First-principles data

DFT-r2SCAN run on MnBPb in P21/m, up-down-up-down spin configuration finished: DOS within ~0.4 eV of EF = 0.492 states/eV per atom, largest atomic spin magnetic moment = 3.512 Bohr magnetons
DFT (LDA) run on defect pyrochlore PbSnO3, at a pressure of 4 GPa finished: DOS within ~0.4 eV of EF = 0.589 states/eV per atom
DFT-PBEsol run on ordered Ba2.5Sr0.5LaCd4 in I4/mmm, with the lattice vectors of Ba5SrLa2In8 finished: DOS within ~0.4 eV of EF = 0.852 states/eV per atom
HISS run on Mg4NiRhPd2Sb4 in I222, with the lattice vectors of Mg4NiRhCo2Sb4 finished: DOS within ~0.4 eV of EF = 0.334 states/eV per atom
HISS run on TaV2Rh3Ni6 in C2/m, biaxially strained by +4.5% in the (100) plane, cell otherwise fixed finished: DOS within ~0.4 eV of EF = 0.439 states/eV per atom
DFT (LDA) run on Hf2ZrGeS8 in Cmmm finished: DOS within ~0.4 eV of EF = 0.300 states/eV per atom
DFT (LDA) run on ZrTi2SnS8 in C2/m, +3% shear strain between [010] and [001] finished: DOS within ~0.4 eV of EF = 0.227 states/eV per atom, strain energy per atom = 1.122 meV per atom, shear stress τ = 0.590 GPa
DFT-PBEsol run on Ti10Mn8FeCu in I4/mmm (remark: doubtful) finished: DOS within ~0.4 eV of EF = 1.056 states/eV per atom
r²SCAN+rVV10 run on Ba2Hf13O22 in Cmce finished: DOS within ~0.4 eV of EF = 0.270 states/eV per atom
LDA+U run on CoGeO3 in R32, spin polarization neglected finished: DOS within ~0.4 eV of EF = 0.725 states/eV per atom
optB88-vdW run on C10H6Br2AuI4N2 in P-1 (remark: doubtful: a missing or small moment may come from starting with too little spin, or none) finished: DOS within ~0.4 eV of EF = 0.112 states/eV per atom
WC run on PtPdSi in Pnma finished: DOS within ~0.4 eV of EF = 0.185 states/eV per atom
DFT-PBEsol run on Y6PbGe3Si4 in P1, biaxially strained by -4.5% in the (001) plane, cell otherwise fixed finished: DOS within ~0.4 eV of EF = 0.395 states/eV per atom, strain energy per atom = 68.38 meV per atom, mean biaxial stress (tension positive) = -12.70 GPa
DFT (LDA) run on TiMo3SSe7 in Cm, at a pressure of 2 GPa finished: DOS within ~0.4 eV of EF = 0.355 states/eV per atom
DFT-r2SCAN run on Ba2MnZn2As2O2 in I4/mmm, collinear AFM, moments changing sign from one (001) plane to the next finished: DOS within ~0.4 eV of EF = 0.068 states/eV per atom, largest atomic spin magnetic moment = 4.335 Bohr magnetons
vdW-DF-cx run on Rh4NiPtAl6 in C2/m finished: DOS within ~0.4 eV of EF = 0.344 states/eV per atom
MVS run on TiCoNiAl in P4222 finished: DOS within ~0.4 eV of EF = 0.780 states/eV per atom
DFT-HSE06 run on MnCoNi14 in Amm2 finished: DOS within ~0.4 eV of EF = 0.315 states/eV per atom, spin polarization near the Fermi level = -26.81 %, largest atomic spin magnetic moment = 3.834 Bohr magnetons
DFT-HSE06 run on Mn3Co2PtNi2 in Fmm2 (remark: doubtful: the cells may be in different spin or electronic states, so their differences needn't come from the stated change) finished: DOS within ~0.4 eV of EF = 0.310 states/eV per atom, largest atomic spin magnetic moment = 3.987 Bohr magnetons
r²SCAN-L run on Nb4MnRu in Pmmn finished: DOS within ~0.4 eV of EF = 0.700 states/eV per atom
r²SCAN-L run on P2SeS2O2 in C2/c finished: DOS within ~0.4 eV of EF = 0.230 states/eV per atom
rev-vdW-DF2 run on HfVPt2S8 in P2/m finished: DOS within ~0.4 eV of EF = 0.416 states/eV per atom, spin polarization near the Fermi level = 53.14 %, largest atomic spin magnetic moment = 1.120 Bohr magnetons
TM run on AuSnBi in P-43m, with the lattice vectors of AgSnBi (remark: doubtful) finished: DOS within ~0.4 eV of EF = 0.504 states/eV per atom
TM run on MgSiB4 in P6/mmm finished: DOS within ~0.4 eV of EF = 0.157 states/eV per atom
rVV10 run on V2MoS6 in P-1, on the lattice of V2MoSe6 finished: DOS within ~0.4 eV of EF = 0.547 states/eV per atom, spin polarization near the Fermi level = 36.70 %, largest atomic spin magnetic moment = 0.938 Bohr magnetons
WC run on Sc3SnP2 in P63/mmc finished: DOS within ~0.4 eV of EF = 0.283 states/eV per atom
HSE03 run on TiNbW2Al12 in Pmmm, +1% uniaxial strain along [100] finished: DOS within ~0.4 eV of EF = 0.271 states/eV per atom
DFT-r2SCAN run on Y3Ni4Pb4 in Immm finished: DOS within ~0.4 eV of EF = 0.646 states/eV per atom
DFT-PBEsol run on PbNb6Se16 in Amm2 finished: DOS within ~0.4 eV of EF = 0.477 states/eV per atom
DFT-HSE06 run on AgAuGa2S8 in P-1 finished: DOS within ~0.4 eV of EF = 0.252 states/eV per atom
DFT-r2SCAN run on Ta2TiSi3C6 in P3m1 (remark: doubtful: the average over energy may be far from the value at the Fermi level itself, and can even change the other way) finished: DOS within ~0.4 eV of EF = 0.290 states/eV per atom
DFT-r2SCAN run on C12H8Br2AuN4 in P-1 (remark: doubtful: a missing or small moment may come from starting with too little spin, or none) finished: DOS within ~0.4 eV of EF = 0.104 states/eV per atom